| Crystal | Case | Functional | Remark | Lower limit of the transition-state imaginary vibrational frequency [cm-1] |
|---|---|---|---|---|
| clean Si(001)-2×1 | reaction B(CH3)3(g) → B(CH3)2* + CH3* (dissociative adsorption; the two halves go to the two atoms of one dimer) at whichever two nearby dimer atoms give the lowest path (bare Si and bare Si), 2.36 nm² cell | r²SCAN+rVV10 | so low a frequency is only rough | 125 |
| AlN(10-10) facet whose top Al atoms each carry one OH and whose top N atoms each carry one H | etch step *Al + *OH + HF(g) + NH3(g) → *Al-F + H2O(g) + NH3(g) (HF turning OH into H2O, with NH3 as the proton's relay), 0.93 nm² cell | r²SCAN+rVV10 | the saddle covers only a later part of the step; the surface is metastable, as it has a lower form; so low a frequency is only rough | 127 |
| clean anatase TiO2(101) | reaction SiH3(NiPr2) → SiH3* + NiPr2* (dissociative adsorption), 1.16 nm² cell | r²SCAN+rVV10 | so low a frequency is only rough | 71 |
| Ge(110) with a monolayer of F (one on each outermost Ge atom) | etch step (*Ge)GeF3 + *Ge-F → *Ge + *Ge + GeF4(g) (GeF4 leaving, with a neighbour's F; once the site has reacted with 2 F2), 1.36 nm² cell | r²SCAN+rVV10 | so low a frequency is only rough | 21 |
| hydroxylated α-cristobalite SiO2(101) (single silanols, 4.9 OH/nm²) | reaction O-H* + TiCp(NMe2)3 → O-Ti(C5H5)(NMe2)2* + HNMe2 (first ligand exchange), 1.63 nm² cell | r²SCAN+rVV10 | the saddle covers only a later part of the step; so low a frequency is only rough | 56 |
| clean GaP(110) | reaction Sb(CH3)3(g) → Sb(CH3)2* + CH3* (dissociative adsorption; Sb(CH3)2 goes to the P atom and CH3 to the Ga atom) at two bonded surface atoms (bare Ga and bare P), 1.25 nm² cell | r²SCAN+rVV10 | so low a frequency is only rough | 169 |